Computed values

formula, space group, case, functional, remark, substitution energy [eV]
CdMg2Te3, #9, "substitutional phosphorus on the tellurium site (P_Te) (site 1 of 3), site fraction 1/18", MACE-MPA-0+D3(BJ) (machine-learned potential), -, 0.73
GaInAsSb, #156, "substitutional zinc on the gallium site (Zn_Ga), site fraction 1/9", PBEsol, -, 0.46
Sr2SnO4, Cmce, "Ir substituting for Sn, 1 in 4", r²SCAN+rVV10, -, 3.57
Sn3S4Se2, P3m1, "Cl substituting for Se (site 1 of 2), 1 in 14", HSE06+D3(BJ), doubtful: it includes the strain energy of another functional's geometry, -0.30
Ga3In2As3Sb2, #8, "substitutional tellurium on the arsenic site (Te_As) (site 1 of 3), site fraction 1/9", optB88-vdW, doubtful: it includes the strain energy of another functional's geometry, 0.02
Zn3Ga2Ge3N8, P-4, "C substituting for N (next to 1 Ga, 2 Ge and 1 Zn), 1 in 16", HSE06, doubtful: it includes the strain energy of another functional's geometry, 3.05
Rb2SeBr4, #139, "substitutional tellurium on the bromine site (Te_Br), site fraction 1/16", r²SCAN, -, 1.70
Tl5Nb2S4Cl9, #71, "substitutional lead on the thallium site (Pb_Tl) (6-fold site), site fraction 1/10", PBEsol, -, 0.88
SrPdSn3, I4mm, "Zr substituting for Sr, 1 in 5", PET-OMat-S (machine-learned potential), -, 2.55
CaOBr, -, "substitutional tellurium on the bromine site (Te_Br) in a sheet, site fraction 1/8", HSE06, -, 2.98
Pt3YP, #6, "substitutional selenium on the phosphorus site (Se_P), site fraction 1/6", r²SCAN, -, 1.89
SrCa2As2, P-3m1, "Lu substituting for Ca, 1 in 12", vdW-DF-cx, doubtful: it includes the strain energy of another functional's geometry, 0.99